{"formula": "In6AlGaPtO8", "sg": "F-43m", "xc": "DFT-r2SCAN", "volume [A^3/atom]": 14.7}
{"formula": "CrOs3", "sg": "Pmmn", "xc": "HSE12s+SOC", "density of states within about 0.2 eV of the Fermi energy [states/eV per atom]": 0.664}
{"formula": "Co3Pt2Ni", "sg": "P3m1", "xc": "PBEsol+SOC", "density of states within about 0.2 eV of the Fermi energy [states/eV per atom]": 1.077, "maximum site-projected spin moment [Bohr magnetons]": 1.884, "maximum absolute local orbital moment [Bohr magnetons]": 0.091}
{"formula": "Sc4SnAsTe2", "sg": "P2/m", "xc": "DFT (LDA)", "calculated VBM–CBM gap [eV]": 0.00}
{"formula": "Mg2Hg2SSe3", "sg": "P3m1", "xc": "MACE-MPA-0 (machine-learned potential)", "E_f [eV per atom]": -0.73}
{"formula": "HfNb2MoS8", "sg": "Imm2", "xc": "rev-vdW-DF2", "density of states within about 0.4 eV of the Fermi energy [states/eV per atom]": 0.633}
{"formula": "KIrF6", "sg": "R-3m", "xc": "DFT-r2SCAN", "magnetic moment per atom [Bohr magnetons per atom]": 0.25}
{"formula": "Cd2TeSO8", "sg": "P-4m2", "xc": "B1WC", "calculated VBM–CBM gap [eV]": 3.80}
{"formula": "SrCd2F6", "sg": "C2/m", "xc": "DFT-PBEsol", "remark": "doubtful", "orientationally averaged effective hole mass (harmonic average) [m_0]": 5.187}
{"formula": "Li2BaSnO4", "sg": "I-42m", "xc": "rigid-ion Morse (force field)", "lowest zone-centre optic mode frequency (negative when imaginary) [cm-1]": 127.8}
{"formula": "Ag2CdZn3Ga2S8", "sg": "P1", "case": "at 4 gigapascals", "xc": "DFT-PBEsol", "volume [A^3/atom]": 19.7}
{"formula": "RuCu3Al4", "sg": "P4/mmm", "xc": "MACE-MPA-0 (machine-learned potential)", "volume [A^3/atom]": 13.3}
{"formula": "CrPt7", "sg": "Fm-3m", "xc": "DFT-PBEsol", "maximum site-projected spin moment [Bohr magnetons]": 2.909, "ν (Hill average)": 0.361, "longitudinal sound velocity vl (polycrystalline) [km s⁻¹]": 4.375, "isotropic aggregate VS [km s⁻¹]": 2.040, "Debye temperature (elastic) [K]": 278.7}
{"formula": "Na2Ga2SeTe3", "sg": "Fmm2", "case": "-1.2% biaxial strain parallel to (010)", "xc": "DFT-PBEsol", "calculated VBM–CBM gap [eV]": 0.35}
{"formula": "CrPS3", "sg": "C2/m", "xc": "rev-vdW-DF2", "density of states within about 0.2 eV of the Fermi energy [states/eV per atom]": 0.440, "electron spin polarization in an energy window around EF [%]": -3.96, "maximum site-projected spin moment [Bohr magnetons]": 2.636}
{"formula": "LaY2O4", "sg": "Cmcm", "xc": "HISS", "remark": "doubtful: the average over energy may be far from the value at the Fermi level itself, and can even change the other way", "density of states within about 0.4 eV of the Fermi energy [states/eV per atom]": 0.125}
{"formula": "LuInCl6", "sg": "C2/m", "xc": "r2SCAN+D3(BJ)", "remark": "doubtful", "orientationally averaged effective hole mass (harmonic average) [m_0]": 1.622}
{"formula": "GaAlBAs3", "sg": "Cm", "xc": "DFT (LDA)", "effective mass of electrons [m_0]": 0.33}
{"formula": "SrPb2Te3", "sg": "P-3m1", "xc": "DFT-PBEsol", "orientationally averaged effective hole mass (harmonic average) [m_0]": 0.229, "G_VRH [GPa]": 23.59, "Young's modulus (Voigt–Reuss–Hill average) [GPa]": 59.54, "c11 [GPa]": 71.17, "c12 [GPa]": 19.72}
{"formula": "CuF3", "sg": "C2/m", "case": "+4.5% shear strain between [010] and [001]", "xc": "SOGGA11-X", "remark": "doubtful: the result may have an error that comes from the set-up or the analysis", "median optical excitation energy [eV]": 8.855}
{"formula": "U2Nb", "sg": "P6/mmm", "xc": "LAK", "density of states within about 0.2 eV of the Fermi energy [states/eV per atom]": 1.584, "Fermi-surface average of vF [10⁵ m/s]": 2.156}
{"formula": "Sr4Ga6O12S", "sg": "I-43m", "case": "+2.25% biaxial strain parallel to (001)", "xc": "r2SCAN+rVV10", "calculated VBM–CBM gap [eV]": 2.80}
{"formula": "LuNbSe4", "sg": "C2/c", "xc": "SevenNet-0 (machine-learned potential)", "remark": "without LO-TO splitting", "highest-frequency Γ mode without LO–TO splitting [cm-1]": 252}
{"formula": "PN2Cl5", "sg": "P1", "case": "at 1.5 gigapascals", "xc": "evGW@r2SCAN", "calculated VBM–CBM gap [eV]": 7.19}